Computed values

* monoclinic Ga3In5Te4Se4 (space group Cm, no. 8), two-dimensional crystal, 1 layer: PET-MAD-S 1.6+D3(BJ) (machine-learned potential) formation energy -0.39 eV per atom
* BiSb3Te6 (space group P21/m): rMS-RPBEl (remark: doubtful: it includes the strain energy of another functional's geometry) formation energy -0.10 eV per atom
* tetragonal yttrium tin sulfide (Y5SnS4) (space group I4/m, no. 87): HSE (remark: doubtful: it includes the strain energy of another functional's geometry) formation energy -1.91 eV per atom
* hexagonal ScPd2Zn3 intermetallic (space group P6/mmm, no. 191): HSE formation energy -0.66 eV per atom
* tetragonal lutetium disilicate (space group P43212, no. 96): r2SCAN+D3(BJ)-ATM (remark: doubtful: it includes the strain energy of another functional's geometry) formation energy -3.51 eV per atom
* monoclinic Al2Si2S5O (space group Cm, no. 8): SevenNet-l3i5 (machine-learned potential) formation energy -1.02 eV per atom
* SrCeN2 (space group R-3m): MACE-MPA-0+D3(BJ) (machine-learned potential) formation energy -1.35 eV per atom
* Y2CuAgSe4 (space group Pm): vdW-DF3-opt2 formation energy -1.22 eV per atom
* monoclinic Bi2Sb3GaTe9 (space group Cm, no. 8): r2SCAN+D3(BJ) formation energy -0.18 eV per atom
* triclinic ZrTi2Nb3Ni9 intermetallic (space group P1, no. 1): HSE (remark: doubtful: it includes the strain energy of another functional's geometry) formation energy -0.15 eV per atom
* Cu2Sn2P3Sb (space group C2): HSE (remark: doubtful: it includes the strain energy of another functional's geometry) formation energy 0.04 eV per atom
* NbRuSi (space group P-62m): rSCAN (remark: doubtful: it includes the strain energy of another functional's geometry) formation energy -0.68 eV per atom
* triclinic AgP2F12 (space group P-1, no. 2): PET-MAD-S 1.6 (machine-learned potential) (remark: doubtful: it includes the strain energy of another functional's geometry) formation energy -2.47 eV per atom
* tetragonal francium copper fluoride (FrCuF3) (space group I4/mcm, no. 140): GGA-PBEsol formation energy -2.02 eV per atom
* tetragonal magnesium cadmium mercury selenide (Mg2CdHgSe4) (space group I-4, no. 82): r²SCAN formation energy -0.98 eV per atom
* tetragonal MgWRh2 intermetallic (space group P4/mmm, no. 123): MS-PBEl (remark: doubtful: it includes the strain energy of another functional's geometry) formation energy -0.34 eV per atom